DFT results

At the DFT-PBE level, Sm2NbN3 (space group P-3m1) (remark: 4f levels left out) shows a calculated bandgap energy of 0.00 eV.

At the DFT-PBE level, GaZr2AsS2 (space group P-4m2) shows a calculated bandgap energy of 0.00 eV.

At the DFT-HSE06 level, Ra2AgReO6 (space group Fm-3m) shows a calculated bandgap energy of 2.44 eV.

According to r2SCAN+rVV10, HgAu2GeTe4 (space group I222) has a calculated bandgap energy of 0.00 eV.

At the r2SCAN+U level, RbKMnAl4O9 (space group Cmcm) shows a calculated bandgap energy of 2.62 eV.

At the r2SCANh level, CuBe2AlSe4 (space group I-4) shows a calculated bandgap energy of 3.00 eV.

At the r2SCAN+rVV10 level, AuAlTe2 (space group I-42d) shows a calculated bandgap energy of 0.77 eV.

At the DFT-r2SCAN level, Mn4Si (space group I4/m) shows a calculated bandgap energy of 0.00 eV.

According to r2SCAN+rVV10, Hg3TaF6 (space group P-31m) has a calculated bandgap energy of 0.00 eV. In the lab, Hg3TaF6 (phase not stated) shows a band gap of 0 eV (a metal, no gap).

At the DFT-HSE06 level, RbLu2F7 (space group P-31c) shows a calculated bandgap energy of 9.19 eV.

According to DFT-PBE, Cs2NaLuF6 (space group Fm-3m) has a calculated bandgap energy of 6.21 eV.

According to DD-r2SCANH with spin-orbit coupling, copper zinc silicon selenide (Cu2ZnSiSe4) (space group Pmn21) has a calculated bandgap energy of 1.72 eV. Experiment gives it a band gap of 2.2 eV (wurtz-stannite, 300 K, indirect).

At the DFT-r2SCAN level, Th3SiN (space group Pnma) shows a calculated bandgap energy of 0.00 eV.

According to DFT-HSE06, Mn3Fe2Se6 (space group C222) has a calculated bandgap energy of 1.16 eV.

At the DFT-PBE level, In6AlIrSiO8 (space group F-43m) shows a calculated bandgap energy of 0.64 eV.

At the DFT-PBEsol level, Ni7B3 (space group P63mc) shows a calculated bandgap energy of 0.00 eV.

At the r2SCAN+U+rVV10 level, FeBr2F (space group C2/c) shows a calculated bandgap energy of 1.32 eV.

According to DFT-HSE06, Li3PO2F4 (space group Amm2) has a calculated bandgap energy of 8.36 eV.

According to HSEsol, NbS2Cl2 (space group C2/m) has a calculated bandgap energy of 2.52 eV. Experimentally, NbS2Cl2 (C2/m) has a band gap of 1.89 eV (single crystal, 298 K, indirect, optical absorption).

According to r2SCAN+rVV10, zinc indium sulfide (ZnIn2S4) (space group C2221) (no spin) has a calculated bandgap energy of 1.84 eV. In the lab, ZnIn2S4 (phase not stated) shows a band gap of 2.6 eV (single crystal, photoelectric measurements).

At the r2SCANh level, orthorhombic perovskite potassium niobate shows a calculated bandgap energy of 3.33 eV.

At the G0W0 with spin-orbit coupling level, BaHfSe3 (space group Cmcm) shows a calculated bandgap energy of 1.21 eV.

According to DFT-r2SCAN, BaMnFeOSe2 (space group P21/m) has a calculated bandgap energy of 1.19 eV.

According to DFT-HSE06, Cu2GaAlSe4 (space group I-42m) has a calculated bandgap energy of 1.42 eV. Experimentally, CuAl0.5Ga0.5Se2 (alloy) has a band gap of 2.21 eV (single crystal, 10 K, from A exciton series, wavelength-modulated reflectivity).

At the DFT-HSE06 level, CsCdAuTe2 (space group Cmme) shows a calculated bandgap energy of 2.57 eV.

At the DFT-r2SCAN level, sinoite (disilicon dinitride oxide) shows a calculated bandgap energy of 5.20 eV.

According to DFT-r2SCAN, Na2V3O6 (space group Cm) has a calculated bandgap energy of 0.14 eV.

At the HSEsol level, RaBaCd4As4 (space group P4/mmm) shows a calculated bandgap energy of 0.40 eV.

According to DFT-HSE06, Ba6Cr5SiO16 (space group R3) has a calculated bandgap energy of 2.89 eV.

At the r2SCAN+U level, VOF (space group P21/c) shows a calculated bandgap energy of 0.66 eV.

According to HSE06+D3, bismuth selenoiodide (BiSeI) (space group Pnma) has a calculated bandgap energy of 2.14 eV. As measured, BiSeI (Pnma) has a band gap of 1.32 eV (SbSI type).

According to DFT-r2SCAN, Fe3RuSi4 (space group Cmmm) has a calculated bandgap energy of 0.00 eV.